[r2SCAN+rVV10] W(NtBu)2(NMe2)2 adsorbed on bare bixbyite Y2O3(111), undissociated, 0.52 molecules/nm²: shortest bond from adsorbate N to surface Y = 2.48 Å, shortest bond from adsorbate H to surface Y = 2.46 Å, shortest bond from adsorbate W to surface O = 2.06 Å, largest change in W-N bond length on adsorption = 0.201 Å, largest change in C-N bond length on adsorption = 0.024 Å, largest change in C-H bond length on adsorption = 0.018 Å